First-principles data

HO–Si–NH–Si(O)(O)–OH surface dimer under −0.5% strain by VASP (PBE, initial state) => O 1s shift -0.54 eV, Si 2p shift of the right atom 1.72 eV
−1%-strained surface terminated by H₃C–Si–Si(O)(O)–NH₂ dimers by VASP (PBE, half hole) => O 1s shift -0.50 eV, Si 2p shift of the left atom 0.58 eV
HO–Si–NH–Si(O)–OCH₃ surface dimer under −2% strain by VASP (PBE, initial state) => O 1s shift -0.43 eV, Si 2p shift of the right atom 0.94 eV
oxygen-bridged dimer H₃C–Si–O–Si(NH)–H by VASP (PBE, half hole) => O 1s shift -0.86 eV, Si 2p shift of the right atom 1.31 eV
H2N–Si–O–Si–H dimers at +1.5% strain by r2SCAN ΔSCF with a full core hole => O 1s shift -0.80 eV, N 1s shift -0.13 eV, Si 2p shift of the left atom 1.34 eV, Si 2p shift of the right atom 1.19 eV
silicon dimer terminated by H₂N– (left) and –OH (right) by VASP (PBE, half hole) => O 1s shift -0.01 eV, Si 2p shift of the left atom 0.57 eV
H–Si–NH–Si–OH dimers at −1% strain by r2SCAN ΔSCF with a full core hole => O 1s shift 0.29 eV, Si 2p shift of the left atom 0.86 eV
H₃C-Si(O)-Si-OH dimer structure at ε = −2% by VASP (PBE, initial state) => O 1s shift 0.04 eV, Si 2p shift of the left atom 0.36 eV
surface with F–Si(O)–O–Si–CH₃ dimers at an applied strain of +1% by r2SCAN ΔSCF with a full core hole => O 1s shift -0.55 eV, Si 2p shift of the left atom 2.33 eV, Si 2p shift of the right atom 1.08 eV
H₂N–Si(O)(O)–NH–Si–OH dimer by r2SCAN ΔSCF with a full core hole => O 1s shift -0.62 eV, Si 2p shift of the right atom 1.34 eV
surface with F–Si(O)(O)–O–Si–SH dimers at an applied strain of −1.5% by Quantum ESPRESSO (PBE, equivalent core) => O 1s shift 0.00 eV, Si 2p shift of the right atom 1.59 eV
F-Si(O)-Si-H dimer (−1% strain) by Quantum ESPRESSO (PBE, equivalent core) => O 1s shift -1.18 eV, Si 2p shift of the left atom 1.55 eV
Si–NH–Si(NH)(O) dimer capped with NC– (left) and –F (right) at a strain of −0.4% by r2SCAN ΔSCF with a full core hole => O 1s shift -0.74 eV, Si 2p shift of the right atom 2.83 eV
H2P–Si(O)–Si–OH dimers at +0.5% strain by VASP (PBE, half hole) => O 1s shift -0.31 eV, Si 2p shift of the left atom 0.50 eV
HO–Si–CH₂–Si(NH)–NH₂ surface dimer under −1% strain by r2SCAN ΔSCF with a full core hole => O 1s shift -0.67 eV, N 1s shift 0.44 eV, Si 2p shift of the left atom 1.19 eV, Si 2p shift of the right atom 1.31 eV
oxygen-bridged dimer HO–Si(O)(O)–O–Si–CH₃ at a strain of +1% by VASP (PBE, half hole) => O 1s shift 1.33 eV, Si 2p shift of the right atom 1.25 eV
H₂N–Si–CH₂–Si–OCH₃ surface dimer under −1% strain by VASP (PBE, initial state) => O 1s shift 0.24 eV, Si 2p shift of the left atom 0.05 eV
HO–Si–S–Si(O)(O)–OH surface dimer under +0.5% strain by VASP (PBE, half hole) => O 1s shift -0.33 eV, Si 2p shift of the right atom 3.66 eV
oxygen-bridged dimer H₃CO–Si(O)(O)–O–Si–OH at a strain of +0.5% by VASP (PBE, half hole) => O 1s shift 1.35 eV, Si 2p shift of the left atom 3.86 eV, Si 2p shift of the right atom 1.84 eV
HO–Si(NH)(NH)–CH₂–Si–H dimer under +2% strain by Quantum ESPRESSO (PBE, equivalent core) => O 1s shift 0.58 eV, Si 2p shift of the left atom 2.71 eV
H–Si–S–Si–OCH3 dimers at −1% strain by VASP (PBE, half hole) => O 1s shift -0.19 eV, Si 2p shift of the left atom 0.51 eV
NH-bridged dimer HO–Si(NH)–NH–Si–OCH₃ subjected to −1% strain by VASP (PBE, half hole) => O 1s shift 0.06 eV, Si 2p shift of the right atom 1.67 eV
H–Si(O)(O)–S–Si–OH dimers at −1% strain by VASP (PBE, half hole) => O 1s shift 0.27 eV, Si 2p shift of the right atom 1.49 eV
oxygen-bridged dimer HO–Si(NH)–O–Si–CCH at a strain of +1.5% by Quantum ESPRESSO (PBE, equivalent core) => O 1s shift 0.34 eV, Si 2p shift of the right atom 1.47 eV
O-bridged Si dimer terminated by F (left) and OH (right) at a strain of −1% by VASP (PBE, half hole) => O 1s shift -0.41 eV, Si 2p shift of the left atom 2.06 eV
H2N–Si–NH–Si–OCH3 dimers at −1% strain by VASP (PBE, half hole) => O 1s shift 0.44 eV, Si 2p shift of the left atom 1.01 eV
HO-Si(O)(O)-Si-NH₂ dimer structure at ε = +1% by VASP (PBE, half hole) => O 1s shift 0.75 eV, Si 2p shift of the left atom 2.72 eV, Si 2p shift of the right atom 0.82 eV
HO–Si(NH)–O–Si–PH2 dimers at +0.5% strain by Quantum ESPRESSO (PBE, equivalent core) => O 1s shift 0.07 eV, Si 2p shift of the right atom 1.30 eV
oxygen-bridged dimer HO–Si(CH₂)(O)–O–Si–CCH at a strain of +0.5% by VASP (PBE, half hole) => O 1s shift 0.84 eV, Si 2p shift of the right atom 1.41 eV
Si–O–Si dimer with both Si dangling bonds capped by H under an applied strain of +1.5% by Quantum ESPRESSO (PBE, equivalent core) => O 1s shift -0.86 eV, Si 2p shift of the left atom 1.15 eV
F–Si(O)–NH–Si–H surface dimer by Quantum ESPRESSO (PBE, equivalent core) => O 1s shift -1.04 eV, Si 2p shift of the left atom 2.23 eV, Si 2p shift of the right atom 0.91 eV
H3CO–Si–NH–Si–F dimers at +1.5% strain by VASP (PBE, half hole) => O 1s shift -0.27 eV, Si 2p shift of the right atom 1.60 eV